Simulation summary

At the GGA-PBEsol level, a (100)-cut slab of Mg2Ge3O8 (about 10 Å thick (on the ordered crystal's own axes)) shows an electron affinity of 2.34 eV.

According to PBE0@PBE, MgZnTe2(11-20) surface (#156) (6.7 Å film) has an electron affinity of 2.75 eV.

At the PBE+D3(BJ) level, a two-dimensional crystal of molybdenum sulfoselenide (#12) (2 layers) shows an electron affinity of 4.07 eV.

At the LDA level, the (001) surface of RbF (Fm-3m) (8.2 Å film) shows an electron affinity of 0.97 eV.

According to r2SCAN+D3(BJ)-ATM, a two-dimensional crystal of WSSe (remark: doubtful) has an electron affinity of 3.44 eV.

According to optB88-vdW, a sheet of rucklidgeite (PbBi2Te4) (R-3m) (2 layers) has an electron affinity of 4.66 eV.

According to r2SCAN+D3(BJ), a sheet of HfPtS4 (C2/m) (1 layer) has an electron affinity of 5.24 eV.

According to r²SCAN, BeZnSnGeP4(100) surface (#82) (8.1 Å film) has an electron affinity of 4.26 eV.

At the GGA-PBEsol level, the (10-10) surface of SiGe5C6 (P31m) (14.3 Å film) shows an electron affinity of 4.22 eV.

At the revPBE+D3(BJ) level, a (010) film of SrCl2 (about 13 Å thick, with I for the outermost Cl) shows an electron affinity of 2.44 eV.

At the GGA-PBE level, Pb3SSeTe(11-20) surface (#156) (4.4 Å film) shows an electron affinity of 3.29 eV.

At the r2SCAN+D3(BJ) level, a two-dimensional crystal of Ga2TeSe (#160) (1 layer) (remark: doubtful) shows an electron affinity of 4.02 eV.

According to GGA-PBE, the La_Bi^0 defect in a sheet of LaBiI6 (32-atom cell) has an electron affinity of 3.67 eV.

At the GGA-PBEsol level, MgZn3O4(11-20) surface (#160) (4.8 Å film) shows an electron affinity of 3.93 eV.

At the GGA-PBE level, chalcopyrite zinc tin diarsenide(110) surface (4.1 Å film) shows an electron affinity of 4.20 eV.

According to PBE+D3(BJ), a sheet of CdCl2 (R-3m) (3 layers) has an electron affinity of 4.34 eV.

At the LDA level, a two-dimensional crystal of 3R-molybdenum(IV) selenide (1 layer) shows an electron affinity of 3.88 eV.

According to LDA, In3PAs2(010) surface (#44) (19.0 Å film) has an electron affinity of 4.57 eV.

At the r²SCAN level, vacancy-ordered double perovskite dipotassium hexabromoplatinate(111) surface (11.5 Å film) shows an electron affinity of 4.98 eV.

According to GGA-PBEsol, Cu2InAlO4(10-10) surface (#164) (5.3 Å film) has an electron affinity of 4.36 eV.

At the LDA level, a two-dimensional crystal of GeSb2S2Te2 (#160) (1 layer) (remark: doubtful) shows an electron affinity of 4.07 eV.

At the HSE06 level, MgTe3(100) surface (#113) (15.5 Å film) (remark: doubtful: the cells may differ in a second way, such as a distortion that only some of them made, so their differences needn't come from the stated change) shows an electron affinity of 4.57 eV.

According to GGA-PBEsol, the (11-20) surface of CsCd4P3 (R-3m) (4.3 Å film) has an electron affinity of 2.24 eV.

According to LDA, Hg2PBr(11-20) surface (#160) (6.5 Å film) has an electron affinity of 3.91 eV.

At the GGA-PBE level, Na4H3F(110) surface (#123) (7.2 Å film) shows an electron affinity of 0.81 eV.

At the HSE06@PBE level, Ge3Si(11-20) surface (#160) (12.0 Å film, hydrogen-capped) shows an electron affinity of 3.34 eV.

According to GGA-PBE, calcium wolframate(001) surface (#88) (8.6 Å film) has an electron affinity of 3.64 eV.

At the GGA-PBEsol level, Ga2AlAs2Sb(11-20) surface (#156) (10.4 Å film) shows an electron affinity of 4.21 eV.

According to HSE06@PBE, InAl2Sb3(100) surface (#44) (8.9 Å film) has an electron affinity of 3.69 eV.

At the PBE0@PBE level, scheelite-type silver(I) perrhenate(001) surface (11.6 Å film) shows an electron affinity of 4.40 eV.

At the GGA-PBE level, the (100) surface of Ge2Si (Pmn21) (4.0 Å film, hydrogen-capped) shows an electron affinity of 2.96 eV.

At the HSE06@PBE level, zinc-blende cadmium(II) telluride(110) surface (11.5 Å film) shows an electron affinity of 3.63 eV. As measured, CdTe (cubic, F-43m) has an electron affinity of 4.28 eV.